Simulation summary

Sr$_{8}$In$_{2}$Al (Immm) | r2SCAN meta-GGA | E$_{form}$ -0.2 eV atom⁻¹
Sr$_{2}$Au$_{2}$Ge (C2/m) | r2SCAN meta-GGA (remark: metallic, and in good metals electrons carry most of the heat) | bulk modulus divided by modulus of rigidity 2.39 | longitudinal speed of sound 3.12 km s⁻¹ | transverse elastic wave velocity v$_{t}$ 1.62 km s⁻¹ | average elastic wave velocity v$_{m}$ 1.81 km s⁻¹ | Debye temperature θ$_{D}$ 179 K | minimum lattice thermal conductivity κ$_{min}$ 0.39 W/m·K
ScHfPdAu (F-43m) | r2SCAN meta-GGA | Fermi-level DOS projected onto Sc 3d orbitals (per eV per Sc atom) 0.85 | Fermi-level DOS projected onto Hf 5d orbitals (per eV per Hf atom) 1.18 | Fermi-level DOS projected onto Pd 4d orbitals (per eV per Pd atom) 0.22 | Fermi-level DOS projected onto Au 5d orbitals (per eV per Au atom) 0.12
Fr$_{2}$TlSbI$_{6}$ (Fm-3m) | HSE06 hybrid DFT | computed min. direct gap 0.98 eV | computed band gap with SOC 0.29 eV | computed SOC-corrected minimum direct gap 0.29 eV
ScIn$_{2}$ (Cmmm) | r2SCAN meta-GGA | E$_{form}$ -0.5 eV atom⁻¹
C$_{10}$H$_{14}$O$_{3}$ (P2$_{1}$) | r2SCAN+rVV10 | elastic constant C$_{46}$ -2.0 GPa
Ca$_{2}$LaZn (P4mm) | r2SCAN meta-GGA | cell volume per atom 34 Å³/atom
MoCo$_{2}$Ru (Pmm2) | r2SCAN meta-GGA | DOS at E$_{F}$ 0.77 per eV per atom